Compound, Symmetry, Functional, Average volume per atom [Å³/atom]
BeTe2O3F4, Pmn21, HSE06+D3, 13.9
Sr4ON2, P4122, r²SCAN, 22.0
Pt3AgO, C2/m, r²SCAN, 14.8
GeSb2S7, P1, r2SCAN+rVV10, 25.7
Pa2PbTe, Fm-3m, r2SCAN+rVV10, 27.5
Ni2MnGeO6, R-3, r2SCAN+U, 9.6
Sr6C, C2/m, r²SCAN, 48.6
ordered BiTe0.5Se2.5, R-3m, r2SCAN+rVV10, 28.3